Calculated properties

formula; symmetry; system; functional; remark; result
yttrium monosilicide; Cmcm, orthorhombic; anti-site disordering, long-range order parameter S = 0.75, with 1 fully ordered and 0 fully disordered; PBEsol; "the lattice partly rebuilt itself on relaxing; a cell changed shape, which a film might not allow"; "r.m.s. atomic displacement √⟨u²⟩ relative to the lattice sites 0.86 angstrom; maximum principal strain relative to the perfect crystal at equal volume, in any cell, ±2 percentage points 3.4 %"
HfZrO4; Pc; Sc on Hf's site next to a vacancy of O, on the O site with 2 Hf + 1 Zr neighbours at a mean 2.11 Å, net spin 1 μB at charge 0 and 0 μB at charge -1, in a metastable form at charge -1; r2SCAN; such values missed their lab check; "ΔE_rel at q = 0, initial geometry q = -1 0.82 eV; Huang–Rhys factor S for relaxation in charge state 0 from the geometry of charge state -1 21; 1D effective phonon energy ħΩ, charge 0, 0/-1 CCD 31 meV; ΔE_rel at q = -1, initial geometry q = 0 0.73 eV; Huang–Rhys factor S for relaxation in charge state -1 from the geometry of charge state 0 19; 1D effective phonon energy ħΩ, charge -1, 0/-1 CCD 29 meV"
CH3CH2OH(ads) → CH3CHOH(ads) + H(ads) on Rh(111) at a F precoverage of 9.9 nm⁻²; -; lateral cell area: 1.01 nm²; optB88-vdW//rev-vdW-DF2; "the same calculation in rev-vdW-DF2 missed its lab check on clean surfaces' barriers; it binds differently on the clean surface"; difference in gas-referenced transition-state energy between the covered and clean surfaces (covered − clean) -0.71 eV
dissociation of adsorbed CO2 into adsorbed CO and O on Ir(100); -; -; harmonic transition-state theory on rev-vdW-DF2; this method missed its lab check on barriers; "lg(k_fwd/s⁻¹) at 200 °C 13.0; lg(k_fwd/s⁻¹) at 300 °C 13.1; lg(k_fwd/s⁻¹) at 400 °C 13.1; log10 of the reverse rate coefficient in s⁻¹ per surface site at 300 °C, for unit coverages of the reacting species 4.0; log10 of the reaction probability per gas-surface collision at 300 °C -1.1"